CuHf$_{2}$O$_{5}$ (P$\bar{1}$) by DFT (r2SCAN) -> ρ$_{calc}$ 9.29 g/cm³, decomposition energy ΔE$_{d}$ (compound minus competing phases) 41 meV/atom, cohesive energy E$_{c}$ 6.86 eV per atom
SrMg$_{3}$In (I4mm) by DFT (r2SCAN) -> ρ$_{calc}$ 3.16 g/cm³, decomposition energy ΔE$_{d}$ (compound minus competing phases) 79 meV/atom, cohesive energy E$_{c}$ 2.04 eV per atom, N(E$_{F}$) 0.69 per eV per atom
CoCuBe (P4/mmm) by DFT (PBEsol) -> ρ$_{calc}$ 7.64 g/cm³, decomposition energy ΔE$_{d}$ (compound minus competing phases) 162 meV/atom, N(E$_{F}$) 0.86 per eV per atom
Ni3NbO6 (P-1) by r2SCAN+U -> ρ$_{calc}$ 5.87 g/cm³, decomposition energy ΔE$_{d}$ (compound minus competing phases) 26 meV/atom